Within r2SCAN, Ho2Ni12As7 (P-6) is found to have a nearest-neighbour bond length d(Ni–As) of 2.25 Å and a nearest-neighbour bond length d(Ho–As) of 2.94 Å.

Within r2SCAN+rVV10, Pt2AuBi8 (C2/m) is found to have a nearest-neighbour bond length d(Pt–Bi) of 2.72 Å and a nearest-neighbour bond length d(Pt–Au) of 2.77 Å.